First-principles data

* near-interface C interstitial in nitrided SiO2/4H-SiC on the polar faces, 0.4 Å into the 4H-SiC from interface 1, the Si face, (0001), of 4H-SiC against nitrided SiO2, bonded to 4 Si at charge +2, bonded to 4 Si at charge -2: HSE06 hybrid DFT (remark: one site in one model; the defect moves or rebonds away from this site; this method missed its lab check) isotropic C-13 hyperfine coupling of the atom with the most spin at charge state -1 58.2 MHz